Computed values

| Compound | Theory | Remark | Result |
|---|---|---|---|
| amorphous Si38C36H20O6 at 2.075 g/cm³ | r²SCAN with HSE06's shift | a learned potential made the glass; this method failed a lab check: refractive index | refractive index at 633 nm 2.241 |
| hafnium strontium oxynitride glass (Hf0.62Sr0.38O0.81N0.54) | r²SCAN+rVV10 | a learned potential made the glass | density 7.589 g/cm³; Young's modulus 106 GPa; mean coordination of the cations 5.77; mean bond length 2.317 Å; formation energy -2.72 eV/atom |
| Bi0.6W0.4O2.1 glass | r²SCAN with HSE06's shift | a learned potential made the glass | calculated Tauc gap 3.62 eV; refractive index at 633 nm 2.232 |
| Si0.46Zr0.24Al0.23Ti0.07O1.89 glass | r²SCAN+rVV10 | a learned potential made the glass | density 3.268 g/cm³; Young's modulus 86.1 GPa; mean coordination of the cations 4.62; mean bond length 1.832 Å; formation energy -3.17 eV/atom |
| As0.37Se0.3S0.17Ge0.16 glass | r²SCAN with HSE06's shift | a learned potential made the glass | refractive index at 1550 nm 2.733 |
| non-crystalline SiC:H (10 at.% Si, 55 at.% C and 35 at.% H, mass density 2.283 g cm⁻³) | r²SCAN+rVV10 | a learned potential made the glass | Young's modulus 198 GPa; mean coordination 3.60; mean bond length 1.642 Å; formation energy 0.245 eV/atom; pressure 11 GPa |
| amorphous Zn66Si19W15 oxide | r²SCAN+rVV10 | a learned potential made the glass | density 5.227 g/cm³; Young's modulus 77.9 GPa; mean coordination of the cations 4.37; mean bond length 1.897 Å; formation energy -2.07 eV/atom |
| SiBH glass (atomic ratio Si:B:H = 30:43:27, density 1.561 g/cm³) | r2SCAN | a learned potential made the glass | static dielectric constant 9.11 |
| amorphous Zr75Ba14Al11 oxynitride with 42% N | r2SCAN | a learned potential made the glass | static dielectric constant 23.0 |
| indium tungsten oxide glass (W/(In+W) = 0.12) | r²SCAN+rVV10 | a learned potential made the glass | density 6.987 g/cm³; Young's modulus 97.8 GPa; mean coordination of the cations 5.70; mean bond length 2.127 Å; formation energy -1.87 eV/atom |
| Te0.37Se0.32Si0.31 glass | r²SCAN with HSE06's shift | a learned potential made the glass; this method failed a lab check: Tauc gap, between like materials | calculated Tauc gap 1.53 eV |
| Sn0.53Hf0.23In0.17Zn0.07O1.85 glass | r²SCAN with HSE06's shift | a learned potential made the glass | refractive index at 633 nm 2.063 |
| amorphous Fe69Ni14Zr9Y8 | r2SCAN | a learned potential made the glass | density 7.280 g/cm³; mean coordination 12.3; mean bond length 2.709 Å; formation energy 0.0372 eV/atom |
| InSnGaOx glass (In:Sn:Ga = 50:40:10) | r²SCAN with HSE06's shift | a learned potential made the glass | refractive index at 633 nm 2.088 |
| Ta0.86Y0.14Ox glass | r2SCAN | a learned potential made the glass | static dielectric constant 20.3 |
| Ta0.84La0.16Ox glass | r2SCAN | a learned potential made the glass | static dielectric constant 18.8 |